With ωB97M-V//ωB97X-D3(BJ), we obtain for gaseous Ti(OMe)2 (name: dimethoxotitanium) a Ti 4s AO contribution to the ionized MO (vertical ionization) of 52 %, a Ti 3d AO contribution to the ionized MO (vertical ionization) of 45 % and a hole-orbital RMS radius (vertical ionisation) of 1.6 Å.
Calculations on the eighth intermediate in the aqueous cleavage of the Si-N bond of Si(NH2)3-NHSi(OH)3 (a cluster model of silicon nitride) by water (helped by H3PO4) (3 further explicit waters, etchant at 1 mol/L, associative path; at this point: adduct) with ωB97M-V/SMD//B3LYP-D4 yield a Si–N(leaving group) Wiberg bond index of 0.56, an IAO charge on the central Si atom of 1.76 e, an IAO charge q(N) of the leaving atom of -1.00 e and a Si–O Wiberg index for the newly created bond of 0.79.
With RPBE-D3//r²SCAN+rVV10, we obtain for RuO4 adsorbed on the clean, buckled-dimer Ge(100)-p(2×2) surface (undissociated, 0.78 molecules/nm²) (remark: the same calculation in r2SCAN+rVV10 missed its lab check) an adsorption energy E_ads (negative = exothermic) of -2.34 eV.
With r²SCAN+SOC + Boltzmann transport with a constant relaxation time, we obtain for cubic Cu2HfIn (space group Fm-3m) (r2SCAN-relaxed structure) (remark: the same calculation in r2SCAN missed its lab check on Hall coefficients for a constant mean free path) an ordinary Hall coefficient for ωcτ ≪ 1 at 295 K (RH < 0 for electrons) of -2.45 ×10⁻¹⁰ m³/C.
Calculations on a Zn atom (bonded to 4 O; 2.50 Å from the defect) at an O vacancy holding two H (charge +2; as one H on metal and a hydroxyl; the missing O was bonded to 2 Ga and 1 Zn; nearest metals Ga at 1.7 Å, Ga at 1.9 Å, In at 4.0 Å, Ga at 4.0 Å and Zn at 4.2 Å) in amorphous InGaZnO4 of low density (5.24 g/cm³) with r²SCAN (remark: not checked against measurements; a learned potential made the glass; without the cell's charged background, about 0.2 eV higher per unit of positive charge; with the core hole its sign may differ) yield a Zn 1s BE shift (initial state only) vs. mean Zn BE of the defect-free film of 0.10 eV and a ΔEB(Zn 1s, initial state) with respect to the same site in the defect-free cell of 0.10 eV.
Calculations on the fragmentation of an isolated AlCl2(SH) molecule into AlCl2⁻ and SH upon electron attachment with CCSD(T)//ωB97X-D3(BJ) (remark: not checked against measurements) yield a thermodynamic energy threshold E_thr at 0 K of 1.66 eV.
With PBEsol on HSE06 geometries, we obtain for interstitial H (charge 0; spin moment 1 μB; 0.6 Å into the amorphous SiO2 from the interface at the Si face (0001) of 4H-SiC; nearest its centre are H at 0.0 Å, Si at 1.5 Å and C at 2.6 Å) in a stack of 4H-SiC/SiO2 heterostructure formed on the polar faces (remark: atoms' shifts narrowly missed their lab check; one small model of the interface) an initial-state C 1s binding energy shift due to the defect, for a single atom 2.8 Å from the defect centre of -0.24 eV, an initial-state O 1s binding energy shift due to the defect, for a single atom 2.8 Å from the defect centre of 0.00 eV, an initial-state O 1s binding energy shift due to the defect, for a single atom 2.9 Å from the defect centre of -0.04 eV, a defect-induced initial-state O 1s binding-energy shift averaged over 2 atoms 3.1 Å from the defect center of -0.01 eV, a defect-induced initial-state Si 2p binding-energy shift averaged over 2 atoms 3.2 Å from the defect center of -0.02 eV and a defect-induced initial-state Si 2p binding-energy shift averaged over 2 atoms 3.3 Å from the defect center of 0.03 eV.
With ωB97M-V/SMD//B3LYP-D4, we obtain for the first transition structure for hydrolytic Si–N bond scission aided by H3PO4 in Si(NH2)2F-N(SiH3)2 (a molecular model of silicon nitride) in aqueous medium (3 further explicit waters, etchant at 1 mol/L, associative path; at this point: Si-O forms) a Si–N(leaving group) Wiberg bond index of 0.82, an IAO charge on the central Si atom of 1.88 e and an IAO charge q(N) of the leaving atom of -1.33 e.
With r²SCAN+rVV10 on rescaled rev-vdW-DF2 geometries, we obtain for As in place of one Ti atom 1.3 Å below the Al-terminated Al3Ti(110) surface (As relaxes off the site) (remark: the same calculation in rev-vdW-DF2 missed its lab check on pure metals) a substitutional incorporation energy (As source: gaseous AsH3 minus 3/2 H2, Ti sink: crystalline Ti) of 1.34 eV and a segregation energy relative to the equivalent site 4.0 Å below the surface (negative if this site is favored) of -0.10 eV.
Calculations on an In atom (neighbours O at 2.12, 2.14, 2.16, 2.16 and 2.22 Å; nearest metal Zn at 3.05 Å; 2.89 Å from the defect) at interstitial H (charge +1; as a hydroxyl; nearest metals Zn at 2.6 Å, Ga at 2.7 Å, Zn at 2.8 Å, Zn at 2.8 Å and In at 2.9 Å) in amorphous mixed oxide of indium, gallium and zinc in the atomic proportions 5:1:6 with LAK on r²SCAN geometries (remark: such values missed their lab check, which had only other elements; a learned potential made the glass) yield a quadrupole coupling constant C_Q of ¹¹⁵In of 244 MHz and an electric-field-gradient (EFG) asymmetry η of 0.70.
Calculations on an O atom (bonded to 1 Si at 1.65 Å and 2 Y at 2.25 to 2.28 Å; 1.0 Å into the amorphous Y2O3 from the interface) in a stack of a-Y2O3/a-SiO2 stack with HSE06 (remark: one small model of the interface) yield an IAO atomic charge of oxygen in the electronic ground state of -0.89 e.
With PBE0-D3(BJ)//ωB97X-D3(BJ), we obtain for the gas-phase dissociative electron attachment e⁻ + IrMeCl3 → IrCl3⁻ + CH3 (remark: not checked against measurements; a ground state's spin is unsure) a thermodynamic energy threshold E_thr at 0 K of -1.01 eV.
Calculations on the reaction Si-O + NH3 → Si-NH2 + H-O of one molecule with one Si-O bond in Si2N2O with an amorphous structure (representative scissile bond of 1.64 Å, attacked Si center bearing 1 O and 3 N, departing O 2-fold coordinated by Si with a bond angle of 114°) with r²SCAN on r²SCAN+rVV10 geometries (remark: not checked against measurements; a learned potential made the glass; other bonds change too) yield an initial-state energy (molecule next to the bond) referenced to the free gas and the bare glass of 0.67 eV.
Calculations on fluorine interstitial in the subsurface region of NiSi2(111) (Si-terminated) (2.0 × 10¹⁴ F atoms/cm², most stable position in the 2.58–5.16 Å depth range) with rev-vdW-DF2 yield a ν_min(F) (lowest of 3 modes, fixed host) of 171 cm-1, a middle of three vibrational eigenfrequencies with only the F atom free to move of 176 cm-1 and a largest of the three fluorine vibration frequencies in the rigid-lattice approximation of 189 cm-1.
Calculations on Mo_In in bixbyite indium sesquioxide (24d Wyckoff site with 6 oxygen neighbors, average site–O distance 2.19 Å) with r²SCAN (remark: a lower state may be missing; the spin is unsure) yield a number of unpaired electrons per defect of charge +3 of 0.0, a number of unpaired electrons per defect of charge +2 of 1, a number of unpaired electrons per defect of charge +1 of 2, a m_loc(Mo), q = +2, PAW-sphere projection of 0.84 μB and a m_loc(Mo), q = +1, PAW-sphere projection of 1.69 μB.
With RPBE//PBE0-D3(BJ), we obtain for the gas-phase reaction Mo2O2F8 → 2 MoOF4 (remark: not checked against measurements) a dissociation enthalpy ΔH_diss at 298 K of -8.5 kJ/mol.
With PBE0-D3(BJ) on r²SCAN+rVV10 geometries, we obtain for the reaction Zr-O + H2O → Zr-OH + H-O of one molecule with one Zr-O bond in amorphous ZrO2 (at one 2.02 Å bond picked as typical, with the attacked Zr bonded to 7 O, and the leaving O to 3 Zr at angles of 107° and 145° to the bond) (remark: the same calculation in r2SCAN+rVV10 missed its lab check on reaction energies; a learned potential made the glass; other bonds change too; the search is unsure in glasses with a metal; the attacked bond doesn't fully break) a reaction energy relative to the gas-phase molecule and the pristine glass (negative = exothermic) of 0.30 eV.
Calculations on a free-standing 1.07 nm thick (100) film of cubic copper (space group Fm-3m) (slab of 6 atomic layers, ordered F adlayer (7.8 atoms/nm²) on the top surface, 300 K, transport along [011]) with PBEsol on rescaled r²SCAN geometries (remark: not checked against measurements) yield a ballistic conductance per unit width at E − EF = -0.2 eV of 10.4 G₀/nm, a ballistic conductance per unit width at E − EF = -0.1 eV of 8.33 G₀/nm, a ballistic conductance per unit width at E − EF = +0.1 eV of 9.62 G₀/nm and a ballistic conductance per unit width at E − EF = +0.2 eV of 12.6 G₀/nm.
With harmonic transition-state theory on rev-vdW-DF2, we obtain for the dissociation step Al(N(CH3)2)F_ads → Al(N(CH3)2)_ads + F_ads at the Al/Ni-terminated (110) face of NiAl (remark: this method missed its lab check on barriers) a log10 of the forward rate coefficient in s⁻¹ at 200 °C of 2.3, a log10 of the forward rate coefficient in s⁻¹ at 300 °C of 4.5, a log10 of the forward rate coefficient in s⁻¹ at 400 °C of 5.9 and a log10 of the reverse rate constant in s⁻¹ at 300 °C, per site at unit coverages of 13.0.
Calculations on an inhibitor layer of trimethoxy(phenyl)silane (bound by SiPh(OMe)3 + H* → SiC8H11O2* + CH4O) on amorphous Al2O3 with 7.2 OH per nm² (1.11 nm² cell) with r²SCAN+rVV10 (remark: this method missed its lab check on layers' densities and losses; one patch of a glass that a learned potential made; sensitive to the site; the full layer is bonded otherwise than a lone molecule; the slab has a lower form) yield a saturation coverage, until sites run out or further molecules gain over 1.2 eV less than the first of 2.7 molecules per nm².
With PBE0-D3(BJ)//ωB97X-D3(BJ), we obtain for the gas-phase reaction MoOF4 + HOSiH2OSiH2OH → MoO(OSiH2OSiH2OH)F3 + HF (path: proton relay through the neighboring OH; second reactant: a molecular model of a pair of neighbouring silanols; surface modeled: silica) (remark: not checked against measurements; the direct proton transfer may be lower) a ΔH‡(298 K) relative to separated reactants on the singlet surface of -13.1 kJ/mol.
Calculations on Al at the coincidence interface of Cu(111) with bcc Ta(110) (A = 0.78 nm² per solute, coincidence lattice of 14:10 surface meshes, azimuthal rotation 10.2°, Ta strained by 3.1% and -2.7%) with PBEsol (remark: not checked against measurements; an idealized interface, with no sites tried inside the Ta) yield an E_seg at the most favorable segregation site, relative to a substitutional site in bulk Cu (negative if bound) of -0.04 eV.
With r²SCAN, we obtain for an In dangling bond (backed by two P and one O) with added H near the interface of Al2O3 on In-terminated InP(001) (interface 1 (cation-terminated upper (001) face of InP under Al2O3), 0.4 Å into InP) (remark: one site in one model; shallow levels aren't counted; a lower structure may be missing) a lowest-energy charge state over the entire InP bandgap of 0.00 e.
Calculations on gaseous NiOCl (name: chlorooxonickel) with CCSD(T)//ωB97X-D3(BJ) (remark: not checked against measurements) yield a vertical IE of 11.28 eV, a vertical EA of 3.35 eV, an adiabatic electron affinity (EA_a) of 3.33 eV and a vertical photodetachment energy of the anion of 3.61 eV.
Calculations on orthorhombic YRuB2 (space group Pnma) (r2SCAN-relaxed structure, b < a < c) with PBEsol + Boltzmann transport with a constant mean free path (remark: the same calculation in r2SCAN missed its lab check) yield a weak-field ordinary Hall coefficient at 295 K with the magnetic field along the a axis of 2.37 ×10⁻¹⁰ m³/C, a low-field Hall coefficient R0 for H ∥ b at T = 295 K of 4.52 ×10⁻¹⁰ m³/C, a low-field ordinary Hall coefficient RH at 295 K for B ∥ c of 3.29 ×10⁻¹⁰ m³/C and a direction-averaged ordinary low-field Hall coefficient RH at 295 K (negative for electrons) of 3.39 ×10⁻¹⁰ m³/C.
With HSE06 on r²SCAN geometries, we obtain for an O atom (bonded to 4 Zn at 1.91 to 2.34 Å) in a-InZnO (In:Zn = 1:5) (quenched structure 2, no defects) (remark: such values missed their lab check; a learned potential made the glass) a ¹⁷O quadrupole coupling C_Q (eQV_zz/h) of 2.95 MHz.
Calculations on the gas-phase dissociation Si(NEt2)(OMe)2 → Si(NEt2)(OMe) + OCH3 with PBE0-D3(BJ)//ωB97X-D3(BJ) (remark: not checked against measurements) yield a BDE at 0 K of 2.70 eV.
With HSE06, we obtain for vacant N site near the boundary between SiO2 and GaN(1-100) (distance into GaN from interface 2: 0.6 Å, first coordination shell of 3 Ga and 1 Si) (remark: one site in one model; a metastable level; the defect moves or rebonds away from this site; this method missed its lab check; includes rebonding) a defect level above the GaN VBM for a change of charge from -1 to 0 with atoms frozen in the initial-state geometry of 1.92 eV, a lattice relaxation energy following the vertical -1 → 0 transition of 1.10 eV and a 1D configuration coordinate offset ΔQ, charge states 0/-1 of 16.0 amu^½ Å.
With r²SCAN+rVV10, we obtain for the band of the O-H stretch of hydrogen-bonded OH bonded to two Hf (2 modes per cell) at the reacting site before the step O-H* + Hf(OMe)4 → O-Hf(OMe)3* + MeOH on hydroxylated (-111) face of monoclinic-phase HfO2 with singly coordinated OH at 2.3 nm⁻² and bridging OH at 2.3 nm⁻² (cell area 1.3 nm²) (remark: not checked against measurements) an IR intensity per cell with the field normal to the surface of 75 km/mol.
With ωB97M-V//ωB97X-D3(BJ), we obtain for the gas-phase dissociation AcOEt⁺ → CH3CH2OCO + CH3⁺ (parent molecule: ethyl acetate) (remark: not checked against measurements) a D(0 K) of 3.88 eV.
Calculations on the band of the C-H stretch of CH bonded to three C (mixed with the motion of the slab's own bonds; 16 modes per cell) on H-terminated diamond(111) (one H per surface C atom) (cell area 0.9 nm²) with PBEsol yield a ⟨d⟩ of the stretching bonds of 1.116 Å.
With r²SCAN, we obtain for the 18 Ga atoms in amorphous In-Ga-Zn oxide (In:Ga:Zn = 2:1:1) (defect-free, quenched sample 7) (remark: not checked against measurements; a learned potential made the glass) a mean Ga 1s core-level binding-energy shift in the initial-state approximation for the 15 sites bonded to 4 O, with respect to the mean of all Ga sites of 0.03 eV and a mean Ga 1s core-level binding-energy shift in the initial-state approximation for the 3 sites bonded to 5 O, with respect to the mean of all Ga sites of -0.14 eV.